{"formula": "NbMn2", "sg": "P63/mmc", "xc": "r²SCAN0", "spin moment of Nb [μB]": 0.62, "spin moment of Mn [μB]": 4.21}